First-principles data

formula, symmetry, system, theory, remark, result
tetragonal intermetallic VNi4Pt4, I4/mmm, -, r2SCAN meta-GGA, -, largest atomic moment 0.63 μB; magnetisation 0.25 T; size of the spin polarisation at Fermi level 54 %
trigonal Bi7 Ge8 Sb1 Te20, P3m1, -, r2SCAN+D4, -, density 6.93 g/cm³; energy above competing phases 42 meV/atom
orthorhombic silver chromium nitride AgCr7N16, Amm2, -, r2SCAN meta-GGA, -, density 5.45 g/cm³; energy above competing phases 470 meV/atom; cohesive energy 4.37 eV/atom; states at Fermi level 0.35 per eV per atom
YCrTeO6, P-31c, -, r2SCAN+U, -, largest atomic moment 2.42 μB; magnetisation 0.00 T; lead of parallel spins over the best other order -5 meV per magnetic atom
Mn2Ni5Ge, P4/mmm, (112) surface, r2SCAN meta-GGA, -, work function 4.71 eV
cubic strontium iridium oxide Sr4Ir6O19, I23, -, GGA-PBEsol, -, bulk modulus 114 GPa
rhombohedral barium iridium fluoride BaIrF6, R-3, -, r2SCAN meta-GGA, -, energy of formation -2.73 eV/atom
monoclinic lanthanum aluminum titanium oxide La24Al7TiO48, Cm, -, HSE06 hybrid DFT, -, energy of formation -3.46 eV/atom
cubic erbium titanium oxide Er2Ti2O7, Fd-3m, -, "HSE06 with spin-orbit coupling where it matters, over all directions", without spin-orbit coupling, mean electron mass 1.12 m_e
CaNi3Ga2, P6/mmm, -, r2SCAN+rVV10, -, bulk modulus 125 GPa
trigonal Br2 O1 Y2, P-3m1, -, r2SCAN+rVV10, -, energy of formation -2.35 eV/atom
monoclinic magnesium zirconium nitride MgZr5N6, C2/m, (131)-oriented surface, the study of adsorption in HSE06+D4 (starting from r2SCAN's structures), -, adsorption energy of H by HSE06+D4 -0.28 eV; adsorption energy of S by HSE06+D4 -1.58 eV; adsorption energy of H less that of S by HSE06+D4 1.30 eV
orthorhombic intermetallic Ta2Nb, Fmmm, -, r2SCAN meta-GGA, -, energy of formation 0.00 eV/atom
MgSb2O6, P-31m, -, r2SCAN meta-GGA, -, shear modulus 70 GPa; Young's modulus 178 GPa
tetragonal dysprosium titanium germanide DyTiGe, P4/nmm, -, r2SCAN meta-GGA, -, shear modulus 60 GPa; Young's modulus 148 GPa
NdCoC2, Cc, (010) surface, r2SCAN meta-GGA, "on (010), with the saddle 0.41 eV below the gas", barrier to splitting gaseous NH3 in r2SCAN 0.00 eV
Cu6AuGe, P-6m2, -, r2SCAN+rVV10, -, calculated band gap 0.00 eV
orthorhombic intermetallic FeNi2, Immm, "(013)-oriented surface, slab: large", RPBE, -, adsorption energy of O by RPBE -0.088 eV
ThTi2O6, C2/m, -, r2SCAN+rVV10, -, shear modulus 70 GPa; Young's modulus 183 GPa
orthorhombic intermetallic ScRhAl, Pnma, "(101)-oriented surface, slab: large", RPBE, -, adsorption energy of H by RPBE -0.416 eV; adsorption energy of CO by RPBE -1.54 eV; adsorption energy of H less that of CO by RPBE 1.12 eV
alpha-quartz BeF2, -, (10-11)-oriented surface, r2SCAN+rVV10, -, surface energy 0.91 J/m2
CdIn2GeAs4, I-42m, -, r2SCAN+rVV10, -, density 5.59 g/cm³; energy above competing phases 6 meV/atom; cohesive energy 3.11 eV/atom
rhombohedral erbium bismuth oxide ErBi3O6, R-3, -, r2SCAN meta-GGA, 4f moments left out, net moment 0.00 μB/atom
tetragonal intermetallic MgNiIn4, I4/mcm, "(102)-oriented surface, spin-restricted", r2SCAN meta-GGA, -, surface energy 0.63 J/m2